Computed values

crystal, symmetry, system, functional, remark, ω_max(Γ) [cm-1]
As2Ga2InSb, "P3m1, No. 156", -, PBE, without LO-TO splitting, 234
Ba2ZrSnO6, Fm-3m, +2.4% shear strain between [001] and [110], PBEsol, without LO-TO splitting, 770
ordered Ge0.125Si0.875, "Amm2, No. 38", +1% uniaxial strain along [001], Tersoff (force field), without LO-TO splitting, 526
AlInO3, "C2/m, No. 12", -, SevenNet-0 (machine-learned potential), without LO-TO splitting, 743